{"formula": "orthorhombic AgAlIn2", "sg": "Amm2, #38", "xc": "optB88-vdW", "N(E) within ~0.2 eV of EF [states/eV per atom]": 0.394, "⟨vF⟩ [10⁵ m/s]": 10.59}